Calculated properties

Within transition-state theory on HSE06-D3(BJ)//r2SCAN+rVV10, H2 adsorbed on amorphous SiO2 with 4.1 OH per nm², carrying the product of O-H* + Ru(EtCp)(dmpd) → O-Ru(EtCp)* + Hdmpd (cell footprint 1.45 nm²) (remark: not checked against measurements; one patch of a glass that a learned potential made; the precursor's own reaction is doubtful; the slab has a lower form) is found to have an activation energy of non-dissociative desorption at 250 °C (Arrhenius) of 0.30 eV, a common logarithm of k_des in s⁻¹ for the molecularly adsorbed species leaving intact at 150 °C of 11.7, a common logarithm of k_des in s⁻¹ for the molecularly adsorbed species leaving intact at 250 °C of 12.4, a common logarithm of k_des in s⁻¹ for the molecularly adsorbed species leaving intact at 350 °C of 12.8 and a common logarithm of k_des in s⁻¹ for the molecularly adsorbed species leaving intact at 450 °C of 13.2.
Dicarbonyl(cyclopentadienyl)cobalt adsorbed on a full inhibitor layer of aniline (bound by aniline → C6H6N* + ½ H2; 1.9 per nm²), less one molecule per cell, on clean (0001) facet of Ru (cell footprint 1.57 nm²) was studied in transition-state theory on optB88-vdW//r2SCAN+rVV10 (remark: not checked against measurements; with estimated vibrations), where its activation energy of non-dissociative desorption at 250 °C (Arrhenius) equals 3.27 eV, its common logarithm of k_des in s⁻¹ for the molecularly adsorbed species leaving intact at 150 °C equals -20.4, its common logarithm of k_des in s⁻¹ for the molecularly adsorbed species leaving intact at 250 °C equals -12.9 and its common logarithm of k_des in s⁻¹ for the molecularly adsorbed species leaving intact at 350 °C equals -7.9.
Within transition-state theory on rev-vdW-DF2//r2SCAN+rVV10, MoF6 adsorbed on a full inhibitor layer of bis(dimethylamino)dimethylsilane (bound by SiMe2(NMe2)2 → SiC4H12N* + C2H6N*; 1.3 per nm²) on clean (110) facet of W (cell footprint 1.48 nm²) (remark: not checked against measurements; with estimated vibrations) is found to have an activation energy of non-dissociative desorption at 400 °C (Arrhenius) of 2.07 eV, a common logarithm of k_des in s⁻¹ for the molecularly adsorbed species leaving intact at 250 °C of -3.4, a common logarithm of k_des in s⁻¹ for the molecularly adsorbed species leaving intact at 400 °C of 1.1 and a common logarithm of k_des in s⁻¹ for the molecularly adsorbed species leaving intact at 550 °C of 3.9.
Within transition-state theory on optB88-vdW//r2SCAN+rVV10, bis(ethylbenzene)molybdenum adsorbed on a full inhibitor layer of acetylacetone (enol) (bound by Hacac + OH* → C5H7O2* + H2O; 3.6 per nm²), less one molecule per cell, on a-Al2O3 slab with 7.2 surface OH per nm² (cell footprint 1.11 nm²) (remark: not checked against measurements; crowded by its periodic images; one patch of a glass that a learned potential made; the slab has a lower form; with estimated vibrations) is found to have an activation energy of non-dissociative desorption at 250 °C (Arrhenius) of 0.88 eV, a common logarithm of k_des in s⁻¹ for the molecularly adsorbed species leaving intact at 150 °C of 7.9, a common logarithm of k_des in s⁻¹ for the molecularly adsorbed species leaving intact at 250 °C of 9.9 and a common logarithm of k_des in s⁻¹ for the molecularly adsorbed species leaving intact at 350 °C of 11.3.
Within transition-state theory on rev-vdW-DF2//r2SCAN+rVV10, TiI4 adsorbed on amorphous Si3N4 with 4.3 NH2 and 4.3 NH per nm² (1.16 nm² cell) (remark: not checked against measurements; one patch of a glass that a learned potential made; the slab has a lower form) is found to have an activation energy of non-dissociative desorption at 250 °C (Arrhenius) of 1.00 eV, a common logarithm of k_des in s⁻¹ for the molecularly adsorbed species leaving intact at 150 °C of 6.0, a common logarithm of k_des in s⁻¹ for the molecularly adsorbed species leaving intact at 250 °C of 8.3, a common logarithm of k_des in s⁻¹ for the molecularly adsorbed species leaving intact at 350 °C of 9.8 and a common logarithm of k_des in s⁻¹ for the molecularly adsorbed species leaving intact at 450 °C of 10.9.